DFT results

PET-OMAD-S (machine-learned potential) run on InLiLaNaCl6 (R3) finished: ΔEf = -1.71 eV per atom
MACE-MPA-0 (machine-learned potential) run on GaAuS2 (R-3m) finished: ΔEf = -0.38 eV per atom
PET-OMat-S (machine-learned potential) run on RuNb4 (Fmmm) finished: ΔEf = -0.04 eV per atom
SCAN run on PbSnSeTe (R3m) (remark: doubtful: it includes the strain energy of another functional's geometry) finished: ΔEf = -0.38 eV per atom
PBEsol+D3(BJ) run on ordered Cs0.5RbNa1.5Sb (R-3m) finished: ΔEf = -0.44 eV per atom
TPSS run on W3Ta2Hf (Amm2) (remark: doubtful: it includes the strain energy of another functional's geometry) finished: ΔEf = 0.03 eV per atom
HSE run on Ni4VNb3 (I4mm) finished: ΔEf = -0.10 eV per atom
PET-MAD-S 1.6 (machine-learned potential) run on CuAuMg4 (I422) finished: ΔEf = -0.28 eV per atom
RPA@r²SCAN run on MoGe2C3 (P3m1) finished: ΔEf = 0.51 eV per atom
AM05 run on Bi2CdBa2 (Cmc21) (remark: doubtful: it includes the strain energy of another functional's geometry) finished: ΔEf = -0.76 eV per atom
BEEF-vdW run on Ca6SiGeO2 (Fm-3m) finished: ΔEf = -1.55 eV per atom
rSCAN run on Ag3SO4F (P-43m) finished: ΔEf = -1.07 eV per atom
GGA-PBEsol run on InZnAsSe (R3m) finished: ΔEf = -0.39 eV per atom
GGA-PBEsol run on ordered Ta0.5Nb0.5SiC2 (P3m1) finished: ΔEf = 0.11 eV per atom
rVV10 run on PdPtSe4 (P21/c) finished: ΔEf = -0.24 eV per atom
LDA run on CuPS4 (P-1) (remark: doubtful: it includes the strain energy of another functional's geometry) finished: ΔEf = -0.21 eV per atom
LDA run on TlSiTe3 (P-31m) finished: ΔEf = -0.05 eV per atom
r²SCAN run on Cu2BaP4 (I4/mmm) finished: ΔEf = -0.54 eV per atom
PBEsol+D3(BJ) run on Rb3ICl2F6 (C2/m) (remark: doubtful: it includes the strain energy of another functional's geometry) finished: ΔEf = -1.88 eV per atom
HSE run on Ca2Rh2Ag (Immm) finished: ΔEf = -0.34 eV per atom
r²SCAN run on PbAg2SiS2Se2 (Fmm2) finished: ΔEf = -0.48 eV per atom
r²SCAN+rVV10 run on SrRaBr4 (R-3m) (remark: doubtful: it includes the strain energy of another functional's geometry) finished: ΔEf = -2.64 eV per atom
GGA-PBEsol run on NbAu3Se2Te2 (Cmm2) finished: ΔEf = -0.27 eV per atom
r²SCAN run on NaAsSe2 (R3m) finished: ΔEf = -0.56 eV per atom
rVV10 run on AgCuMg2Ba2 (Imma) (remark: doubtful: it includes the strain energy of another functional's geometry) finished: ΔEf = -0.15 eV per atom
SCAN run on AuPtLa2 (P4/mmm) finished: ΔEf = -1.13 eV per atom
HSE run on Zr4CB3 (P2/m) finished: ΔEf = -0.56 eV per atom
LDA run on AgPtMn (I4mm) finished: ΔEf = 0.14 eV per atom
PET-MAD-S 1.6 (machine-learned potential) run on α-germanium telluride (remark: doubtful: it includes the strain energy of another functional's geometry) finished: ΔEf = -0.03 eV per atom; vs expt.: formation enthalpy = -7.8 kcal/mol, or -0.169 eV/atom (298 K)
BEEF-vdW run on Lu2MgO4 (Imma) finished: ΔEf = -3.29 eV per atom
HSE run on Cu2AgNi (P2/m) (remark: doubtful: it includes the strain energy of another functional's geometry) finished: ΔEf = 0.20 eV per atom
RPA@r²SCAN run on TeAsBr (P3m1) finished: ΔEf = -0.28 eV per atom